First-principles data

vacuum-separated ZrO2 (-111) slab containing 6 cation layers and constructed from the monoclinic structure (space group P21/c), bare 2×1 supercell of 89 Å² with 2 La substituting for Zr and 1 O vacancy, dopants in cation layer 2 from the surface; LDA on r2SCAN+rVV10 geometries (remark: the same calculation in r2SCAN+rVV10 missed its lab check); La segregation energy with respect to the middle of the slab (negative values favour segregation): -0.257 eV per La
unsupported w-AlN(0001) film (P6_3mc, 7 cation layers), 2×2 supercell, 3 × (OH⁻ on the +P face, H⁺ on the −P face), 1 La_Al per 33 Å² cell in the outermost +P cation layer; r2SCAN+rVV10 (remark: this method missed its lab check; includes a lasting rearrangement of the host); La segregation energy with respect to the middle of the slab (negative values favour segregation): -5.556 eV per La
a free-standing (111) film of 6 cation layers cut from polar orthorhombic (Pca21) Hf0.5Zr0.5O2, polar axis c, Hf and Zr in alternate planes, with 1 × (OH⁻ added on the positive face and H⁺ added on the negative face), doped with 2 La for Hf and 1 O vacancy per 45 Å² cell, dopants in the outermost cation layer at the polarization's negative face; r2SCAN+rVV10 (remark: this method missed its lab check; the doped film is only metastable with the dopants in the middle); La segregation energy with respect to the middle of the slab (negative values favour segregation): -1.110 eV per La
freestanding (110)-oriented rutile TiO2 (P42/mnm) film 6 cation layers thick, dopants in the second cation layer: 1 La for Ti and 1 interstitial H in a bare 2×1 cell of 38 Å²; one-shot HSE06 on r2SCAN+rVV10 orbitals and geometries (remark: the same calculation in r2SCAN+rVV10 missed its lab check); La segregation energy with respect to the middle of the slab (negative values favour segregation): -0.378 eV per La